Relaxed structures from a DFT study of interstitial Be at the Sb core of the 30° Shockley partial in GaSb (F-43m)

They can include metastable forms and reference structures, such as a clean host or a free molecule. Learned potentials proposed many of the starting structures, and made any amorphous part.

The defect in the dipole's cell (BeGa288Sb288), relaxed in r2SCAN:
577
Lattice="23.1983 -21.2788 1.0439 21.9976 21.2788 -0.9209 0 0 17.3492" pbc="T T T"
Sb 13.517 10.171 -0.387
Ga 31.079 11.081 -0.305
Sb 18.601 6.634 -0.195
Sb 26.133 6.627 -0.163
Ga 21.114 7.509 -0.16
Ga 28.628 7.51 -0.219
Sb 21.088 10.166 -0.174
Sb 28.597 10.165 -0.222
Ga 16.042 11.048 -0.247
Ga 23.596 11.047 -0.167
Sb 16.071 13.713 -0.217
Ga 26.104 14.592 -0.157
Sb 23.711 3.086 -0.079
Ga 18.67 3.98 -0.123
Ga 26.205 3.973 -0.106
Sb 23.601 13.705 -0.129
Ga 18.594 14.592 -0.142
Sb 26.138 17.25 -0.079
Sb 18.659 17.251 -0.053
Ga 23.836 0.433 0.046
Ga 21.181 18.151 -0.024
Ga 16.388 0.482 0.128
Sb 13.848 -0.432 0.22
Ga 14.027 -3.109 0.298
Ga 29.067 -3.098 0.263
Sb 31.694 -7.507 0.432
Sb 34.228 -3.88 0.433
Ga 11.578 -6.727 0.545
Ga 34.212 -6.566 0.535
Sb 11.571 -4.075 0.543
Sb 9.072 -7.559 0.653
Ga 6.638 -3.139 0.78
Ga 36.774 -3.039 0.93
Sb 6.781 -0.47 0.947
Ga 11.071 -0.573 0.954
Ga 4.316 0.464 1.049
Sb 44.59 -0.46 1.182
Ga 42.116 0.446 1.248
Sb 4.577 3.118 1.305
Sb 36.934 -0.393 1.409
Ga 7.12 3.997 1.37
Sb 7.184 6.656 1.474
Ga 37.317 4.054 1.624
Sb 37.356 6.692 1.659
Ga 9.725 7.492 1.685
Sb 12.337 2.878 1.845
Sb 34.832 3.219 1.827
Ga 32.362 7.566 1.8
Sb 32.343 10.206 1.83
Ga 12.257 11.094 1.752
Sb 14.791 6.602 1.868
Sb 29.888 6.635 1.938
Sb 17.304 10.161 1.935
Ga 14.81 3.932 1.959
Ga 29.949 3.979 2.005
Sb 22.377 6.626 2.016
Ga 17.312 7.496 1.958
Ga 24.879 7.506 2.007
Sb 24.847 10.161 1.997
Ga 19.822 11.045 1.991
Ga 27.346 11.044 1.957
Sb 19.84 13.705 2.03
Sb 27.34 13.697 1.997
Ga 22.351 14.594 2.049
Sb 32.52 -0.438 2.13
Sb 19.945 3.092 2.067
Sb 27.465 3.087 2.066
Ga 22.446 3.972 2.077
Sb 22.405 17.252 2.137
Ga 24.912 18.156 2.117
Sb 25.133 -0.455 2.208
Ga 20.108 0.443 2.225
Ga 27.624 0.433 2.166
Ga 22.766 -17.267 2.35
Sb 17.624 -0.453 2.291
Sb 20.263 -18.167 2.383
Sb 22.834 -14.612 2.43
Ga 25.344 -13.725 2.44
Ga 22.832 -6.642 2.438
Sb 22.772 -3.988 2.367
Ga 17.749 -3.108 2.387
Ga 25.274 -3.107 2.372
Be 12.689 0.475 2.414
Ga 17.849 -13.709 2.495
Sb 17.855 -11.059 2.52
Sb 25.37 -11.067 2.472
Ga 20.353 -10.177 2.473
Ga 27.885 -10.188 2.518
Sb 20.331 -7.524 2.454
Sb 27.879 -7.529 2.492
Ga 15.319 -6.656 2.529
Sb 15.263 -4.002 2.474
Sb 30.354 -3.982 2.476
Ga 32.863 -3.056 2.529
Ga 30.395 -6.643 2.574
Sb 32.945 -11.105 2.681
Ga 12.85 -10.218 2.65
Sb 12.839 -7.575 2.687
Sb 35.478 -7.504 2.739
Ga 34.809 0.706 2.661
Ga 7.835 -6.699 2.85
Ga 10.323 -3.2 2.773
Sb 7.836 -4.051 2.923
Ga 38.011 -6.656 2.983
Sb 38.065 -3.994 3.072
Ga 8.036 0.475 3.114
Ga 40.614 -3.129 3.169
Sb 3.07 -0.453 3.204
Ga 0.59 0.453 3.272
Sb 40.888 -0.474 3.402
Sb 10.452 -0.578 3.464
Ga 38.421 0.391 3.506
Sb 8.398 3.095 3.544
Sb 38.539 3.082 3.734
Ga 36.112 7.561 3.845
Ga 10.995 3.857 3.893
Sb 10.994 6.553 3.883
Sb 13.515 10.174 3.949
Ga 33.627 4.171 3.987
Sb 33.591 6.779 3.981
Ga 13.508 7.494 4.005
Ga 31.093 11.048 4.028
Sb 18.6 6.628 4.14
Ga 28.635 7.513 4.114
Sb 28.599 10.163 4.114
Ga 16.038 11.056 4.09
Sb 16.06 13.723 4.123
Sb 16.157 3.073 4.154
Sb 31.21 3.09 4.158
Ga 18.661 3.974 4.213
Ga 26.206 3.967 4.229
Sb 26.142 6.622 4.172
Ga 21.111 7.508 4.176
Sb 21.087 10.164 4.161
Ga 23.594 11.048 4.169
Sb 23.601 13.705 4.207
Ga 18.584 14.595 4.202
Ga 26.103 14.593 4.181
Ga 31.278 0.408 4.309
Sb 23.715 3.086 4.255
Sb 18.64 17.253 4.298
Sb 26.142 17.252 4.26
Ga 21.159 18.153 4.319
Sb 21.394 -0.451 4.39
Sb 28.809 -0.457 4.389
Sb 13.85 -0.449 4.415
Ga 16.339 0.428 4.44
Ga 23.88 0.435 4.369
Sb 23.999 -18.162 4.511
Ga 26.52 -17.262 4.525
Ga 21.51 -3.103 4.524
Ga 19.021 -17.273 4.571
Sb 19.084 -14.616 4.644
Sb 26.595 -14.605 4.611
Ga 21.583 -13.725 4.607
Sb 21.601 -11.068 4.638
Ga 24.106 -10.184 4.636
Sb 24.091 -7.529 4.616
Ga 26.601 -6.651 4.644
Ga 19.079 -6.644 4.624
Sb 19.019 -3.992 4.555
Sb 26.545 -3.997 4.564
Ga 14.018 -3.095 4.64
Ga 29.052 -3.102 4.607
Ga 29.119 -13.726 4.678
Sb 29.156 -11.062 4.702
Ga 16.606 -10.181 4.698
Sb 16.586 -7.532 4.684
Sb 14.119 -11.083 4.791
Ga 31.684 -10.184 4.822
Sb 31.699 -7.506 4.768
Sb 34.246 -3.882 4.768
Ga 11.584 -6.734 4.884
Ga 34.219 -6.568 4.868
Sb 11.581 -4.094 4.902
Sb 9.083 -7.586 4.99
Ga 6.64 -3.121 5.128
Ga 36.815 -3.082 5.246
Ga 34.896 0.7 5.174
Sb 6.791 -0.451 5.274
Ga 4.323 0.467 5.383
Sb 44.519 -0.457 5.548
Ga 42.038 0.447 5.631
Sb 4.575 3.12 5.643
Sb 37.179 -0.463 5.692
Ga 7.12 3.995 5.707
Sb 7.182 6.654 5.811
Ga 37.344 4.058 5.917
Sb 37.365 6.694 5.989
Ga 9.723 7.486 6.012
Sb 34.874 3.198 6.076
Ga 12.255 11.095 6.088
Sb 12.318 3.012 6.165
Sb 14.799 6.609 6.2
Ga 32.355 7.57 6.186
Sb 32.343 10.205 6.191
Ga 14.843 3.939 6.28
Ga 29.939 3.981 6.305
Sb 22.379 6.625 6.349
Sb 29.882 6.636 6.278
Ga 17.319 7.502 6.292
Ga 24.88 7.502 6.339
Sb 17.307 10.164 6.268
Sb 24.843 10.155 6.332
Ga 19.825 11.043 6.326
Ga 27.341 11.031 6.294
Sb 27.328 13.681 6.333
Sb 32.745 -0.38 6.413
Sb 19.952 3.091 6.398
Sb 27.458 3.086 6.406
Ga 22.451 3.972 6.413
Sb 19.842 13.701 6.363
Ga 22.351 14.591 6.383
Ga 24.903 18.154 6.446
Ga 20.145 0.444 6.542
Ga 27.578 0.432 6.548
Sb 22.401 17.248 6.467
Sb 17.675 -0.459 6.571
Sb 25.102 -0.459 6.572
Sb 20.246 -18.166 6.727
Ga 22.753 -17.264 6.693
Sb 22.769 -3.99 6.708
Ga 17.77 -3.11 6.721
Ga 25.27 -3.11 6.712
Ga 12.612 0.393 6.658
Sb 22.826 -14.608 6.77
Ga 17.856 -13.707 6.826
Ga 25.337 -13.718 6.78
Sb 25.369 -11.06 6.81
Ga 20.354 -10.177 6.812
Sb 20.331 -7.525 6.796
Sb 27.887 -7.517 6.829
Ga 22.83 -6.644 6.779
Sb 15.288 -4.009 6.787
Sb 30.376 -3.959 6.807
Sb 17.857 -11.058 6.858
Ga 27.886 -10.178 6.859
Ga 15.331 -6.663 6.858
Ga 30.407 -6.625 6.907
Ga 32.891 -3.016 6.851
Sb 32.945 -11.109 7.016
Ga 12.863 -10.258 6.979
Sb 12.867 -7.628 6.993
Sb 35.472 -7.503 7.081
Ga 10.317 -3.275 7.117
Ga 7.821 -6.724 7.175
Ga 38.002 -6.652 7.333
Sb 7.821 -4.083 7.26
Sb 38.044 -3.988 7.439
Ga 40.587 -3.115 7.519
Sb 3.054 -0.454 7.518
Ga 7.941 0.474 7.502
Ga 0.593 0.46 7.584
Sb 10.31 -0.671 7.685
Sb 40.765 -0.451 7.794
Ga 38.279 0.485 7.943
Sb 8.393 3.088 7.885
Sb 38.507 3.145 8.089
Sb 10.987 6.574 8.225
Ga 36.117 7.543 8.187
Ga 10.981 3.887 8.252
Ga 33.641 4.003 8.299
Sb 33.627 6.66 8.308
Ga 13.511 7.497 8.336
Sb 13.517 10.176 8.284
Ga 16.043 11.051 8.425
Ga 31.077 11.064 8.365
Sb 16.174 3.085 8.485
Sb 31.174 3.117 8.485
Ga 18.676 3.982 8.544
Sb 18.608 6.636 8.475
Sb 26.132 6.623 8.511
Ga 21.118 7.511 8.511
Ga 28.627 7.502 8.454
Sb 21.088 10.166 8.499
Sb 28.595 10.153 8.451
Ga 23.594 11.045 8.506
Sb 16.068 13.715 8.456
Sb 23.594 13.702 8.544
Ga 18.591 14.593 8.533
Ga 26.094 14.588 8.514
Ga 31.402 0.473 8.557
Sb 23.713 3.084 8.595
Ga 26.205 3.971 8.569
Sb 26.121 17.244 8.592
Sb 18.651 17.25 8.622
Sb 21.366 -0.452 8.743
Sb 28.908 -0.449 8.692
Ga 16.469 0.448 8.727
Ga 23.848 0.432 8.725
Ga 21.17 18.152 8.653
Sb 24 -18.158 8.845
Sb 14.025 -0.487 8.764
Ga 19.015 -17.267 8.918
Ga 26.519 -17.256 8.859
Sb 26.595 -14.601 8.946
Ga 21.579 -13.722 8.949
Sb 19.017 -3.996 8.898
Sb 26.553 -3.986 8.902
Ga 21.507 -3.104 8.866
Ga 29.065 -3.099 8.939
Sb 19.077 -14.608 8.987
Ga 29.121 -13.728 9.016
Sb 21.601 -11.064 8.979
Sb 29.156 -11.063 9.04
Ga 16.599 -10.191 9.038
Ga 24.108 -10.18 8.977
Sb 16.579 -7.539 9.025
Sb 24.095 -7.523 8.956
Ga 19.073 -6.648 8.966
Ga 26.606 -6.643 8.982
Ga 14.044 -3.147 8.962
Sb 14.111 -11.094 9.142
Sb 31.694 -7.506 9.105
Sb 34.228 -3.878 9.108
Ga 31.683 -10.185 9.156
Ga 11.613 -6.833 9.181
Ga 34.211 -6.564 9.209
Sb 11.633 -4.219 9.169
Sb 9.081 -7.583 9.318
Ga 6.61 -3.131 9.448
Ga 36.774 -3.037 9.605
Sb 6.653 -0.454 9.612
Ga 4.215 0.483 9.727
Sb 44.565 -0.46 9.868
Ga 42.098 0.448 9.929
Sb 4.565 3.124 9.981
Ga 7.124 3.986 10.048
Sb 36.939 -0.392 10.085
Sb 7.18 6.649 10.152
Ga 37.317 4.054 10.306
Sb 37.355 6.693 10.348
Ga 9.718 7.499 10.355
Ga 12.258 11.096 10.424
Sb 12.367 3.049 10.486
Sb 34.832 3.22 10.504
Sb 14.815 6.636 10.533
Ga 32.361 7.56 10.475
Sb 32.343 10.199 10.504
Sb 10.37 -0.677 10.642
Ga 14.875 3.977 10.611
Sb 29.887 6.632 10.614
Ga 17.333 7.517 10.628
Sb 17.313 10.176 10.608
Ga 27.343 11.036 10.627
Sb 19.949 3.092 10.737
Sb 27.463 3.086 10.742
Ga 22.448 3.973 10.75
Ga 29.947 3.977 10.681
Sb 22.378 6.626 10.689
Ga 24.879 7.504 10.681
Sb 24.845 10.158 10.67
Ga 19.829 11.052 10.665
Sb 19.841 13.71 10.705
Sb 27.334 13.688 10.662
Ga 22.351 14.595 10.724
Sb 32.522 -0.437 10.807
Ga 27.619 0.432 10.848
Sb 22.398 17.252 10.811
Ga 24.903 18.152 10.786
Sb 17.648 -0.454 10.939
Sb 25.125 -0.454 10.896
Ga 12.74 0.439 10.867
Ga 20.124 0.445 10.904
Ga 22.758 -17.263 11.028
Sb 22.771 -3.986 11.048
Sb 20.256 -18.166 11.061
Sb 22.829 -14.608 11.107
Ga 25.339 -13.72 11.119
Sb 25.368 -11.064 11.149
Sb 20.329 -7.523 11.138
Ga 22.831 -6.64 11.118
Sb 15.286 -4.017 11.135
Ga 17.765 -3.107 11.061
Ga 25.274 -3.106 11.051
Ga 17.848 -13.707 11.174
Sb 17.853 -11.056 11.201
Ga 20.351 -10.176 11.153
Ga 27.883 -10.184 11.196
Sb 27.878 -7.526 11.168
Ga 15.325 -6.67 11.202
Ga 30.395 -6.644 11.249
Sb 30.354 -3.983 11.151
Ga 32.863 -3.055 11.205
Ga 12.857 -10.24 11.333
Ga 10.337 -3.263 11.265
Ga 34.811 0.706 11.337
Sb 32.943 -11.1 11.355
Sb 12.851 -7.604 11.358
Sb 35.478 -7.503 11.413
Ga 7.828 -6.713 11.504
Sb 7.843 -4.069 11.562
Ga 38.011 -6.655 11.658
Sb 38.064 -3.994 11.748
Ga 8.119 0.45 11.664
Ga 40.613 -3.129 11.847
Sb 3.03 -0.458 11.888
Ga 0.561 0.458 11.959
Sb 40.886 -0.475 12.088
Ga 38.42 0.389 12.189
Sb 8.439 3.067 12.201
Sb 38.539 3.08 12.414
Ga 36.109 7.573 12.534
Ga 11.006 3.894 12.576
Sb 10.998 6.58 12.558
Sb 13.52 10.182 12.623
Ga 33.627 4.173 12.664
Sb 33.59 6.782 12.659
Ga 13.52 7.504 12.674
Ga 31.094 11.051 12.698
Sb 16.163 3.095 12.825
Sb 31.21 3.092 12.834
Sb 18.604 6.634 12.814
Sb 26.14 6.623 12.847
Ga 21.115 7.51 12.85
Ga 28.635 7.515 12.789
Sb 21.09 10.167 12.836
Sb 28.599 10.166 12.786
Ga 23.597 11.049 12.843
Ga 16.043 11.062 12.765
Sb 16.063 13.728 12.799
Ga 26.108 14.593 12.847
Sb 23.711 3.086 12.932
Ga 18.673 3.98 12.884
Ga 26.203 3.967 12.906
Sb 23.605 13.707 12.879
Ga 18.588 14.597 12.878
Sb 26.151 17.252 12.921
Ga 31.279 0.41 12.986
Sb 18.643 17.254 12.975
Ga 21.163 18.153 12.998
Sb 13.883 -0.483 13.099
Sb 28.81 -0.457 13.067
Sb 21.367 -0.448 13.089
Ga 23.862 0.435 13.058
Ga 16.354 0.451 13.066
Sb 23.995 -18.159 13.186
Ga 26.518 -17.259 13.2
Sb 19.014 -3.985 13.239
Sb 26.545 -3.995 13.242
Ga 21.507 -3.099 13.205
Ga 19.019 -17.272 13.25
Sb 19.083 -14.615 13.322
Sb 26.594 -14.603 13.288
Ga 21.582 -13.725 13.286
Sb 21.6 -11.068 13.316
Ga 24.106 -10.183 13.314
Sb 24.091 -7.528 13.294
Ga 19.072 -6.639 13.307
Ga 26.601 -6.65 13.321
Ga 14.025 -3.135 13.292
Ga 29.052 -3.102 13.283
Ga 29.12 -13.727 13.354
Sb 29.157 -11.062 13.377
Ga 16.602 -10.175 13.381
Sb 16.577 -7.525 13.371
Sb 31.7 -7.509 13.444
Sb 34.246 -3.884 13.443
Sb 14.112 -11.067 13.49
Ga 31.686 -10.187 13.501
Ga 11.566 -6.69 13.505
Ga 34.22 -6.57 13.544
Sb 11.55 -4.034 13.476
Sb 9.079 -7.58 13.651
Ga 6.655 -3.134 13.769
Ga 36.815 -3.084 13.923
Sb 6.866 -0.463 13.864
Ga 34.896 0.7 13.85
Ga 4.377 0.461 14.004
Sb 44.522 -0.458 14.241
Ga 42.041 0.445 14.318
Sb 4.593 3.113 14.306
Sb 37.176 -0.466 14.371
Ga 7.142 3.977 14.365
Sb 7.192 6.642 14.477
Ga 37.343 4.058 14.595
Sb 37.365 6.695 14.669
Ga 9.73 7.482 14.7
Sb 12.341 3.065 14.838
Sb 34.874 3.198 14.752
Ga 12.257 11.093 14.766
Sb 14.809 6.634 14.877
Ga 32.355 7.581 14.862
Sb 17.314 10.173 14.943
Sb 32.339 10.22 14.868
Ga 14.861 3.974 14.953
Ga 29.94 3.987 14.98
Sb 22.375 6.623 15.026
Sb 29.883 6.643 14.954
Ga 17.329 7.514 14.966
Ga 24.878 7.502 15.015
Sb 24.843 10.156 15.007
Ga 19.831 11.049 15.002
Ga 27.342 11.033 14.968
Sb 19.851 13.707 15.039
Sb 27.329 13.685 15.005
Sb 32.746 -0.38 15.087
Sb 19.941 3.092 15.077
Sb 27.458 3.089 15.081
Ga 22.446 3.969 15.09
Ga 22.362 14.596 15.058
Sb 22.419 17.254 15.141
Ga 24.928 18.158 15.115
Sb 25.1 -0.458 15.25
Ga 20.078 0.442 15.238
Ga 27.578 0.435 15.223
Sb 17.574 -0.448 15.277
Ga 12.7 0.464 15.257
Sb 20.248 -18.167 15.403
Ga 22.756 -17.267 15.369
Sb 22.829 -14.61 15.447
Sb 22.767 -3.989 15.386
Ga 17.749 -3.101 15.398
Ga 25.269 -3.109 15.39
Ga 17.855 -13.704 15.504
Ga 25.339 -13.719 15.458
Sb 17.856 -11.055 15.536
Sb 25.371 -11.061 15.486
Ga 20.353 -10.176 15.489
Ga 27.888 -10.179 15.533
Sb 20.329 -7.523 15.474
Sb 27.889 -7.518 15.503
Ga 15.311 -6.651 15.543
Ga 22.829 -6.642 15.456
Sb 15.265 -3.995 15.474
Sb 30.378 -3.96 15.482
Ga 32.892 -3.017 15.527
Ga 30.409 -6.626 15.582
Sb 32.947 -11.112 15.697
Ga 12.841 -10.187 15.662
Sb 12.818 -7.535 15.674
Ga 10.314 -3.3 15.716
Sb 35.473 -7.506 15.756
Ga 7.823 -6.724 15.842
Sb 10.326 -0.637 15.844
Sb 7.816 -4.081 15.919
Ga 38.003 -6.653 16.01
Sb 38.046 -3.989 16.115
Ga 7.944 0.502 16.126
Ga 40.589 -3.117 16.196
Sb 3.133 -0.453 16.178
Ga 0.65 0.452 16.255
Sb 40.764 -0.454 16.474
Ga 38.278 0.482 16.62
Sb 8.411 3.1 16.559
Sb 38.51 3.141 16.762
Sb 10.992 6.548 16.911
Ga 36.11 7.561 16.856
Ga 11.013 3.851 16.978
Ga 33.641 4.008 16.973
Sb 33.626 6.665 16.982
Ga 13.508 7.491 17.021
Ga 31.405 0.476 17.229
Sb 16.151 3.109 17.177
Sb 31.175 3.119 17.159
Sb 21.348 -0.452 17.414
Sb 28.913 -0.448 17.363
Sb 24.013 -18.163 17.516
Ga 26.533 -17.267 17.529
Ga 21.498 -3.103 17.54
Ga 19.018 -17.269 17.592
Sb 26.603 -14.609 17.618
Ga 21.581 -13.724 17.623
Sb 24.098 -7.525 17.629
Ga 19.065 -6.643 17.638
Sb 19.004 -3.989 17.572
Sb 26.556 -3.987 17.575
Sb 19.079 -14.611 17.66
Ga 29.128 -13.734 17.683
Sb 21.604 -11.067 17.652
Sb 29.159 -11.068 17.71
Ga 16.595 -10.184 17.713
Ga 24.11 -10.181 17.65
Sb 16.569 -7.531 17.701
Ga 26.609 -6.644 17.655
Sb 14.099 -11.069 17.807
Ga 31.684 -10.186 17.834
